{"formula": "interstitial H in amorphous InGaZnO4 of low density (4.75 g/cm³)", "case": "168-atom sample no. 2", "xc": "DD-PBE0 + transition-state theory with r²SCAN prefactors", "remark": "a learned potential made the glass; the activation energy is too high, to judge by measurements", "activation energy of the defect's diffusivity (charge +1, 100 to 400 °C) [eV]": 1.67, "log10 of the diffusivity's Arrhenius prefactor in cm²/s (charge +1, 100 to 400 °C)": -1.3}
{"formula": "a-In-Ga-Zn-O (In:Ga:Zn = 4:1:1) containing an H_i defect", "case": "174-atom cell, configuration 6", "xc": "HSE06 (relaxed in HSE06) + transition-state theory with r²SCAN prefactors", "remark": "a learned potential made the glass; the activation energy is too high, to judge by measurements", "activation energy of the defect's diffusivity (charge +1, 100 to 400 °C) [eV]": 1.60, "log10 of the diffusivity's Arrhenius prefactor in cm²/s (charge +1, 100 to 400 °C)": 0.0}
{"formula": "interstitial H in amorphous In-Zn oxide (In:Zn = 1:3)", "case": "mean over samples", "xc": "HSE06 + transition-state theory with r²SCAN prefactors", "remark": "a learned potential made the glass; the activation energy is too high, to judge by measurements", "activation energy of the defect's diffusivity (charge +1, 100 to 400 °C) [eV]": 1.33}
{"formula": "a-In-Ga-Zn-O (In:Ga:Zn = 1:3:2) containing an H_i defect", "case": "168-atom cell, configuration 6", "xc": "HSE06 (relaxed in HSE06) + transition-state theory with r²SCAN prefactors", "remark": "a learned potential made the glass; the activation energy is too high, to judge by measurements", "activation energy of the defect's diffusivity (charge +1, 100 to 400 °C) [eV]": 1.14, "log10 of the diffusivity's Arrhenius prefactor in cm²/s (charge +1, 100 to 400 °C)": -0.6}
{"formula": "a-In-Ga-Zn-O (In:Ga:Zn = 2:1:2) containing an H_i defect", "case": "161-atom cell, configuration 4", "xc": "r²SCAN + transition-state theory", "remark": "a learned potential made the glass; the activation energy is too high, to judge by measurements; corrected for the glass's own relaxation", "activation energy of the defect's diffusivity (charge +1, 100 to 400 °C) [eV]": 1.17, "log10 of the diffusivity's Arrhenius prefactor in cm²/s (charge +1, 100 to 400 °C)": -1.9}
{"formula": "interstitial H in amorphous Ga-Zn-O with an Ga/Zn atomic ratio of 1/5", "case": "mean over samples", "xc": "HISS + transition-state theory with r²SCAN prefactors", "remark": "a learned potential made the glass; the activation energy is too high, to judge by measurements", "activation energy of the defect's diffusivity (charge +1, 100 to 400 °C) [eV]": 1.34}
{"formula": "interstitial H in amorphous In-Zn oxide (In:Zn = 1:1)", "case": "mean over samples", "xc": "r²SCAN + transition-state theory", "remark": "a learned potential made the glass; the activation energy is too high, to judge by measurements", "activation energy of the defect's diffusivity (charge +1, 100 to 400 °C) [eV]": 1.15}
{"formula": "vacant O site in amorphous Ga–Zn oxide (Ga:Zn = 2:1)", "case": "168-atom cell, configuration 3", "xc": "HISS + transition-state theory with r²SCAN prefactors", "remark": "a learned potential made the glass; not checked against measurements", "activation energy of the defect's diffusivity (charge +2, 100 to 400 °C) [eV]": 1.89, "log10 of the diffusivity's Arrhenius prefactor in cm²/s (charge +2, 100 to 400 °C)": -0.7}